Calculated properties

We ran r2SCAN meta-GGA on Ru in place of Co at the Σ9 (CSL) (221)[1$\bar{1}$0] symmetric tilt GB of fluorite CoSi$_{2}$ (lowest-energy site, one solute atom per 1.27 nm²) and found that its minimum Ru-Si distance from the solute is 2.35 Å, its minimum Ru-Co distance from the solute is 2.71 Å, its atoms-in-molecules (AIM) charge of the Ru solute atom is -1.20 e and its Voronoi volume of the Ru solute is 13.1 Å^3.